First-principles data

## HBr adsorbed on Si(100)-(2×1), with one OH and one H on each dimer, and every OH on the same side of the row, coverage 0.85 per nm², intact
ωB97M-V//r2SCAN+rVV10 results
remark: not checked against measurements; at best metastable, as a reacted form is lower in r2SCAN+rVV10
E_ads (negative for stable adsorption): -0.38 eV

## gaseous MoCl3(NEtMe)⁺, doublet, cation of: trichloro(ethylmethylamido)molybdenum
ωB97X-D3(BJ) results
E_ZPE: 3.159 eV

## m-zirconium dioxide, substitutional W impurity at the Zr site (WZr), total magnetic moment 1 μB for q = +1 and 2 μB for q = 0
HSE06 results
generalised configuration coordinate offset ΔQ between the +1 and 0 charge states: 1.63 amu^½ Å
largest single-atom relaxation between charge states +1 and 0: 0.11 Å

## amorphous SiO2 with 4.1 OH per 100 Å² of surface, bis(ethylcyclopentadienyl)ruthenium adsorbed on a full inhibitor layer of 2,2,6,6-tetramethyl-3,5-heptanedione (enol) (bound by Hthd + OH* → C11H19O2* + H2O; 1.4 per nm²), surface cell area 1.45 nm²
transition-state theory on rev-vdW-DF2//r2SCAN+rVV10 results
remark: not checked against measurements; one patch of a glass that a learned potential made; the reference layer relaxed to a lower form; the slab has a lower form; with estimated vibrations
Arrhenius E_a for molecular desorption at 250 °C: 0.64 eV
log10 of the rate coefficient for molecular desorption in s⁻¹ at 150 °C: 10.6
log10 of the rate coefficient for molecular desorption in s⁻¹ at 250 °C: 12.1
log10 of the rate coefficient for molecular desorption in s⁻¹ at 350 °C: 13.0